crystal	symmetry	case	functional	remark	result
ZrNiAl-type LaPdSn	-	(10-10) face, 13.1-Å-thick slab	r²SCAN	-	DOS near EF (about ±0.2 eV) 0.491 states/eV per atom
HfTa2Ge2	P4/mbm	(100) face, 10.4-Å-thick slab	vdW-DF3-opt2	-	DOS near EF (about ±0.2 eV) 0.722 states/eV per atom
MgScGa	P6_3/mmc	(10-10) face, 4.1-Å-thick slab	optB88-vdW	-	DOS near EF (about ±0.2 eV) 1.338 states/eV per atom
HfSnSe2Te2	C2/m	(100) face, 18.6-Å-thick slab	r²SCAN	-	DOS near EF (about ±0.2 eV) 0.364 states/eV per atom
Fe9Ge	C2/m	-	r²SCAN	-	DOS near EF (about ±0.2 eV) 0.463 states/eV per atom; spin polarization near the Fermi level -23.84 %; largest local spin magnetic moment μ_spin 2.722 μB
Ti4FeNi	Cmmm	-	r2SCAN-L	-	DOS near EF (about ±0.2 eV) 1.063 states/eV per atom
Sc6S5	C2/m	(110) face, 15.5-Å-thick slab	DFT-LDA	-	DOS near EF (about ±0.2 eV) 0.647 states/eV per atom
Pd2Cu7	P-31m	(0001) face, 12.5-Å-thick slab	r²SCAN	-	DOS near EF (about ±0.2 eV) 0.325 states/eV per atom
SrCuGa2Al	I-4m2	(100) face, 8.4-Å-thick slab	r2SCAN+SOC	-	DOS near EF (about ±0.2 eV) 0.484 states/eV per atom
ZrAgAl	Cmcm	(100) face, 9.3-Å-thick slab	r2SCAN+SOC	-	DOS near EF (about ±0.2 eV) 0.506 states/eV per atom
Zr3CoBi	P21/m	(100) surface, 13.5 Å film	HSE	-	DOS near EF (about ±0.2 eV) 0.625 states/eV per atom
Ba8La	I4/mmm	(100) face, 19.0-Å-thick slab	WC	-	DOS near EF (about ±0.2 eV) 1.369 states/eV per atom
Fe2AlSi	P4/mmm	-	MGGAC	-	DOS near EF (about ±0.2 eV) 0.760 states/eV per atom; average Fermi velocity 2.846 10⁵ m/s
Nb4AlB	P4/mcc	(101) surface, 3.9 Å film	r2SCAN+rVV10	-	DOS near EF (about ±0.2 eV) 0.721 states/eV per atom
CaZn2Sn2	I4/mmm	(100) surface, 4.5 Å film	WC	-	DOS near EF (about ±0.2 eV) 0.335 states/eV per atom
Mg3La2Pd2	C2/m	(100) face, 9.6-Å-thick slab	r2SCAN+SOC	-	DOS near EF (about ±0.2 eV) 0.683 states/eV per atom
Y2PtTe	R3m	(11-20) face, 12.4-Å-thick slab	HSE	-	DOS near EF (about ±0.2 eV) 0.261 states/eV per atom
HfNiGa	P-62m	-	r2SCAN+SOC	-	DOS near EF (about ±0.2 eV) 0.280 states/eV per atom
Ta5Rh4Pt	P4/mmm	(110) face, 8.0-Å-thick slab	vdW-DF3-opt1	-	DOS near EF (about ±0.2 eV) 0.961 states/eV per atom
MoRu2Co	P-6m2	(11-20) face, 8.1-Å-thick slab	r²SCAN	-	DOS near EF (about ±0.2 eV) 0.851 states/eV per atom; spin polarization near the Fermi level -21.00 %; largest local spin magnetic moment μ_spin 2.136 μB
La3NiIn3Ge2	P-62m	(10-10) face, 6.5-Å-thick slab	optPBE-vdW	-	DOS near EF (about ±0.2 eV) 0.568 states/eV per atom
Cr2NbMoN4	P3m1	(11-20) face, 7.0-Å-thick slab	r²SCAN	-	DOS near EF (about ±0.2 eV) 0.624 states/eV per atom
Hf2PdSi2	C2/m	(100) surface, 17.9 Å film	AM05	-	DOS near EF (about ±0.2 eV) 0.464 states/eV per atom
Ru2PtAl3	Cmmm	-	optPBE-vdW	-	DOS near EF (about ±0.2 eV) 0.249 states/eV per atom
Mg2Si	P-62m	(10-10) surface, 12.2 Å film	DFT-LDA	-	DOS near EF (about ±0.2 eV) 0.248 states/eV per atom
Ba3CaMg2	P4/mmm	-	HISS+SOC	-	DOS near EF (about ±0.2 eV) 0.895 states/eV per atom
SrY2Ni4Ga2	C2/m	(110) surface, 7.6 Å film	r²SCAN	-	DOS near EF (about ±0.2 eV) 0.790 states/eV per atom
Mg2Ga	P-62m	(10-10) face, 13.4-Å-thick slab	v2-sregTM	-	DOS near EF (about ±0.2 eV) 0.305 states/eV per atom
ZrWSi	-	(001)-oriented film, thickness: approx. 8 Å, indexing: ordered cell	HSE	-	DOS near EF (about ±0.2 eV) 0.398 states/eV per atom
W3Al8	-	(100) film, about 13 Å thick ({320} on the underlying tetragonal axes), with Cu for the outermost Al	GGA-PBEsol	-	DOS near EF (about ±0.2 eV) 0.284 states/eV per atom
Y2Ir3Ga	P6_3/mmc	(10-10) face, 9.5-Å-thick slab	HSE	-	DOS near EF (about ±0.2 eV) 0.471 states/eV per atom
PdNi	P3m1	(11-20) face, 4.0-Å-thick slab	HSE	doubtful: the run may have ended in a false, metastable or unconverged electronic or spin state	DOS near EF (about ±0.2 eV) 0.120 states/eV per atom; spin polarization near the Fermi level 43.62 %; largest local spin magnetic moment μ_spin 1.213 μB